First-principles data

Calculations on the gas-phase DEA channel AuCl(N2) + e⁻ → AuCl⁻ + N2 with B2GP-PLYP-D3(BJ)//ωB97X-D3(BJ) (remark: not checked against measurements) yield a minimum energy thermochemically required for the reaction at 0 K of -0.84 eV.
Calculations on the EI fragmentation SnF(OH)2 + e⁻ → [OH]⁺ + SnF(OH) + 2e⁻ (gas phase) with PBE0-D3(BJ)//ωB97X-D3(BJ) (remark: not checked against measurements) yield a minimum energy thermochemically required for the reaction at 0 K of 14.62 eV.
With B2GP-PLYP-D3(BJ)//ωB97X-D3(BJ), we obtain for the gas-phase dissociative ionization e⁻ + CuCp(C2Me2) → CuCp⁺ + MeC≡CMe + 2 e⁻ (C2Me2: 2-butyne) (remark: not checked against measurements) a minimum energy thermochemically required for the reaction at 0 K of 9.42 eV.
With CCSD(T)//ωB97X-D3(BJ), we obtain for the gas-phase dissociative ionization e⁻ + AlMe(NCO) → Al(NCO) + CH3⁺ + 2 e⁻ (remark: not checked against measurements) a minimum energy thermochemically required for the reaction at 0 K of 11.28 eV.
With ωB97M-V//ωB97X-D3(BJ), we obtain for the gas-phase dissociative ionization e⁻ + HfCp2(OMe) → HfCp(OMe)⁺ + Cp + 2 e⁻ (remark: not checked against measurements) a minimum energy thermochemically required for the reaction at 0 K of 10.29 eV.
Calculations on the gas-phase dissociative ionization e⁻ + 1-C4F8 → CF3CFCFCF2⁺ + F + 2 e⁻ (parent molecule: octafluoro-1-butene) with ωB97M-V//ωB97X-D3(BJ) yield a minimum energy thermochemically required for the reaction at 0 K of 12.88 eV.
With PBE0-D3(BJ)//ωB97X-D3(BJ), we obtain for the formation of [SiCl2]⁻ together with rearranged [SiH3O]⁺ by electron impact on SiCl2(OSiH3)(g) (remark: not checked against measurements) a minimum energy thermochemically required for the reaction at 0 K of 8.77 eV.
With r²SCAN-D4//ωB97X-D3(BJ), we obtain for the reaction Ti(O)H2(g) + e⁻ → Ti(O)H⁺(g) + H(g) + 2e⁻ (remark: not checked against measurements) a minimum energy thermochemically required for the reaction at 0 K of 10.31 eV.
With PBE0-D3(BJ)//ωB97X-D3(BJ), we obtain for the gas-phase dissociative ionization e⁻ + RuHF → RuH + F⁺ + 2 e⁻ (remark: not checked against measurements; a ground state's spin is unsure) a minimum energy thermochemically required for the reaction at 0 K of 21.73 eV.
With ωB97M-V//ωB97X-D3(BJ), we obtain for the gas-phase dissociative ionization e⁻ + AuCl(PMe3) → AuCl⁺ + PMe3 + 2 e⁻ (remark: not checked against measurements) a minimum energy thermochemically required for the reaction at 0 K of 13.26 eV.
Calculations on the gas-phase dissociative ionization e⁻ + CFBr3 → CFBr2 + Br⁺ + 2 e⁻ with PBE0-D3(BJ)//ωB97X-D3(BJ) yield a minimum energy thermochemically required for the reaction at 0 K of 14.18 eV.
Calculations on the gas-phase dissociative ionization e⁻ + VO(OMe)3 → V(OMe)3 + O⁺ + 2 e⁻ with r²SCAN-D4//ωB97X-D3(BJ) (remark: not checked against measurements) yield a minimum energy thermochemically required for the reaction at 0 K of 20.50 eV.
Calculations on the gas-phase dissociative electron attachment e⁻ + SnMeEt → SnMe + C2H5⁻ with PBE0-D3(BJ)//ωB97X-D3(BJ) (remark: not checked against measurements) yield a minimum energy thermochemically required for the reaction at 0 K of 2.47 eV.
With CCSD(T)//ωB97X-D3(BJ), we obtain for the gas-phase dissociative ionization e⁻ + GeH2Ph → GeHPh⁺ + H + 2 e⁻ (remark: not checked against measurements) a minimum energy thermochemically required for the reaction at 0 K of 10.39 eV.
Calculations on the reaction Bi(SH)(g) + e⁻ → Bi(g) + SH⁺(g) + 2e⁻ with B2GP-PLYP-D3(BJ)//ωB97X-D3(BJ) (remark: not checked against measurements) yield a minimum energy thermochemically required for the reaction at 0 K of 12.55 eV.
With r²SCAN-D4//ωB97X-D3(BJ), we obtain for the gas-phase dissociative electron attachment e⁻ + TiCl2(NMe2) → TiCl(NMe2) + Cl⁻ (remark: not checked against measurements) a minimum energy thermochemically required for the reaction at 0 K of 1.41 eV.
Calculations on the gas-phase electron-impact dissociative ionization e + Fe(C2H4)(CO)4 → Fe(CO)4⁺ + C2H4 + 2e with ωB97M-V//ωB97X-D3(BJ) (remark: not checked against measurements; far from the other functionals; the double hybrid and the other functionals disagree; a ground state's spin is unsure) yield a minimum energy thermochemically required for the reaction at 0 K of 8.07 eV.
With ωB97M-V//ωB97X-D3(BJ), we obtain for the reaction RhH(OAc)2(g) + e⁻ → Rh(OAc)2⁺(g) + H(g) + 2e⁻ (remark: not checked against measurements; a ground state's spin is unsure) a minimum energy thermochemically required for the reaction at 0 K of 11.16 eV.
With B2GP-PLYP-D3(BJ)//ωB97X-D3(BJ), we obtain for dissociative electron capture by gaseous B(CF3)Cl2 to give B(CF3)Cl + Cl⁻ (remark: not checked against measurements) a minimum energy thermochemically required for the reaction at 0 K of 1.66 eV.
Calculations on the gas-phase dissociative electron attachment e⁻ + WF5(SMe) → WF5⁻ + SMe with ωB97M-V//ωB97X-D3(BJ) (remark: not checked against measurements; far from the other functionals) yield a minimum energy thermochemically required for the reaction at 0 K of -0.22 eV.
Calculations on the gas-phase dissociative electron attachment e⁻ + MoCpH2 → MoH2 + Cp⁻ with CCSD(T)//ωB97X-D3(BJ) (remark: not checked against measurements) yield a minimum energy thermochemically required for the reaction at 0 K of 1.78 eV.
With B2GP-PLYP-D3(BJ)//ωB97X-D3(BJ), we obtain for the gas-phase dissociative ionization e⁻ + RuMe2 → RuMe⁺ + CH3 + 2 e⁻ (remark: not checked against measurements; a ground state's spin is unsure) a minimum energy thermochemically required for the reaction at 0 K of 9.73 eV.
Calculations on the gas-phase dissociative electron attachment e⁻ + RhCp(CO)(OH2) → Rh(CO)(OH2)⁻ + Cp with B2GP-PLYP-D3(BJ)//ωB97X-D3(BJ) (remark: not checked against measurements) yield a minimum energy thermochemically required for the reaction at 0 K of 1.58 eV.
Calculations on the gas-phase dissociative electron attachment e⁻ + C4F10 → n-C3F7⁻ + CF3 (parent molecule: decafluorobutane) with ωB97M-V//ωB97X-D3(BJ) (remark: not checked against measurements) yield a minimum energy thermochemically required for the reaction at 0 K of 1.89 eV.
Calculations on the reaction ZrHF2(g) + e⁻ → ZrHF⁺(g) + F(g) + 2e⁻ with ωB97M-V//ωB97X-D3(BJ) (remark: not checked against measurements) yield a minimum energy thermochemically required for the reaction at 0 K of 13.88 eV.
Calculations on the gas-phase dissociative electron attachment e⁻ + Ir(MeCp)(C4H6) → Ir(MeCp)⁻ + 1,3-C4H6 (ligand: butadiene) with ωB97M-V//ωB97X-D3(BJ) (remark: not checked against measurements) yield a minimum energy thermochemically required for the reaction at 0 K of 3.65 eV.
With B2GP-PLYP-D3(BJ)//ωB97X-D3(BJ), we obtain for the gas-phase ion-pair dissociation e⁻ + TaO2Br → TaOBr⁺ + O⁻ + e⁻ (remark: not checked against measurements) a minimum energy thermochemically required for the reaction at 0 K of 13.46 eV.
With B2GP-PLYP-D3(BJ)//ωB97X-D3(BJ), we obtain for the gas-phase dissociative ionization e⁻ + TeMe(SH) → Te(SH)⁺ + CH3 + 2 e⁻ (remark: not checked against measurements; a ground state's spin is unsure) a minimum energy thermochemically required for the reaction at 0 K of 10.58 eV.
With ωB97M-V//ωB97X-D3(BJ), we obtain for the gas-phase dissociative electron attachment e⁻ + CHF2Br → CHFBr⁻ + F (remark: not checked against measurements) a minimum energy thermochemically required for the reaction at 0 K of 3.67 eV.
With r²SCAN-D4//ωB97X-D3(BJ), we obtain for the gas-phase dissociative ionization e⁻ + tBu → CMe2⁺ + CH3 + 2 e⁻ (parent molecule: tert-butyl radical) (remark: not checked against measurements) a minimum energy thermochemically required for the reaction at 0 K of 11.28 eV.
With B2GP-PLYP-D3(BJ)//ωB97X-D3(BJ), we obtain for the gas-phase electron-impact dissociative ionization e + Ir(CO)(PF3) → Ir(CO)⁺ + PF3 + 2e (remark: not checked against measurements) a minimum energy thermochemically required for the reaction at 0 K of 10.68 eV.
Calculations on the gas-phase dissociative electron attachment e⁻ + Ir(cod) → Ir⁻ + cod (cod: 1,5-cyclooctadiene) with B2GP-PLYP-D3(BJ)//ωB97X-D3(BJ) (remark: not checked against measurements) yield a minimum energy thermochemically required for the reaction at 0 K of 2.02 eV.